First-principles data

Within r2SCAN+rVV10, the band of the Si-O stretch of OH bonded to Si (mixed with the bend of OH bonded to Si; motion of the slab's own bonds; the higher in wavenumber of 2 such; 6 modes per cell) at the reacting site before the step O-HfCl3* + Me2NNH2 → O-HfCl2(NHNMe2)* + HCl (earlier: HfCl4 binds at O-H and loses Cl as HCl) on α-cristobalite SiO2(101) with a single-silanol density of 4.9 nm⁻² (cell covering 1.6 square nanometres) (remark: such values missed their lab check in r2SCAN+rVV10) is found to have a harmonic frequency ω of the band's lowest-frequency mode of 906 cm⁻¹, a max. harmonic freq. in the band of 991 cm⁻¹, an ω_harm for an E-field along the surface normal of 923 cm⁻¹ and a harmonic wavenumber for an electric field parallel to the surface of 950 cm⁻¹.
Within r2SCAN+rVV10, the band of the C-H stretch of CH bonded to two C and Pt (3 modes per cell) at the reacting site after the step Pt(MeCp)Me3 → C9H15Pt* + H* (Pt(MeCp)Me3 dissociates at a C-H bond of the ring's methyl) on Ir(111) + 1/4 ML O (fcc hollows, 2×2) (cell covering 1.0 square nanometres) (remark: such values missed their lab check in r2SCAN+rVV10; the product may have lower forms) is found to have a harmonic frequency ω of the band's lowest-frequency mode of 3206 cm⁻¹ and a max. harmonic freq. in the band of 3230 cm⁻¹.
Within r2SCAN+rVV10, the band of the antisymmetric N-C stretch of CH3 bonded to N (2 modes per cell) at the reacting site after the step N-H* + SiMe2(NMe2)2 → N-SiMe(NMe2)2* + CH4 on β-Si3N4(0001) with NH2 and NH coverages of 6.0 and 6.0 nm⁻² (cell covering 1.5 square nanometres) (remark: such values missed their lab check in r2SCAN+rVV10; the product may have lower forms) is found to have a harmonic frequency ω of the band's lowest-frequency mode of 1189 cm⁻¹, a max. harmonic freq. in the band of 1204 cm⁻¹, an ω_harm for an E-field along the surface normal of 1195 cm⁻¹ and a harmonic wavenumber for an electric field parallel to the surface of 1190 cm⁻¹.